Computed values

Task: estimate the ωB97M-V/C-PCM//B3LYP-D4 result for the Ge–Si bond oxidation reaction between Ge(SiH3)2(OH)-SiH3 (cluster representation of SiGe) and the aqueous H2O2/HF system (stepwise oxidation by 1 molar preassociated etchant with 3 added explicit waters) (remark: this method missed its lab check; ωB97M-V's barriers for Ge and SiGe are far above those from measured etch rates).
Answer: ΔG‡(25 °C, largest rise from reactants or any earlier minimum) 71.9 kJ mol⁻¹ and decadic logarithm of the Eyring–Polanyi rate per bond in s⁻¹ at 25 °C with the pre-formed etchant complex at 1 mol dm⁻³ 0.2

Task: estimate the PBE0-D3(BJ)/SMD//B3LYP-D4 result for Si-O scission of Si(CF3)(OH)2-OSiH3 by H2O in pure water, modelling a low-k film or a silane-derived monolayer (microsolvated by 3 additional waters, in pure water, associative channel) (remark: this method missed its lab check).
Answer: ΔG‡(25 °C, largest rise from reactants or any earlier minimum) 46.3 kJ mol⁻¹ and log10 of the pseudo-first-order Eyring rate constant per bond in s⁻¹ at 25 °C in pure water 4.7

Q: What does ωB97M-V/SMD//B3LYP-D4 give for the rupture of the Si–N bond of Si(NH2)(OH)2-NHSiH3 (a molecular model of silicon nitride) by the HF2⁻ anion together with the NH4⁺ cation in water (associative reaction path, 1 M etchant as a preformed complex, 3 added explicit waters) (remark: this method missed its lab check; probably overstates the barrier, as another protonated group would leave first; ωB97M-V's Si-N barriers are far below those from measured etch rates)?
A: The ΔG‡(25 °C, largest rise from reactants or any earlier minimum) is 52.4 kJ mol⁻¹ and the decadic logarithm of the Eyring–Polanyi rate per bond in s⁻¹ at 25 °C with the pre-formed etchant complex at 1 mol dm⁻³ is 3.6.

Q: What does PBE0-D3(BJ)/SMD//B3LYP-D4 give for HF attack on an In(OH)2(H2O)-PH2 cluster representing InP with In–P bond rupture in aqueous medium (microsolvated by 2 additional H2O, etchant at 1 M, associative route (new group binds the metal first), not the lowest identified) (remark: this method missed its lab check; the metal has fewer neighbors than in many solids, so may react far more easily than its film; the metal may hold too few waters; ωB97M-V's barriers on metals are below measured ones)?
A: The ΔG‡(25 °C, largest rise from reactants or any earlier minimum) is 85.1 kJ mol⁻¹.